gas-phase reaction TaCl5(PH3) → TaCl5 + PH3; PBE0-D3(BJ); Ta-P bond length to the leaving ligand in the reactant 2.703 Å; overall Wiberg-Mayer bond order between the leaving ligand and the rest of the complex 0.45; relaxed bond stiffness (inverse compliance) of the bond being cleaved 81 N/m; Q_Bader(L), L = leaving ligand, reactant geometry 0.16 e; vertical bond dissociation energy, electronic energy only 112 kJ/mol